Calculated properties

Cd1 H5 Rb3 (I4/mcm, No. 140), (001) biaxial strain, ε = +0.8% by r2SCAN meta-GGA => volume 21.6 Å³/atom
delafossite copper indium oxide (R-3m, No. 166), +1% [0001] uniaxial strain, lateral dimensions fixed by evGW@r2SCAN => calculated band gap 2.01 eV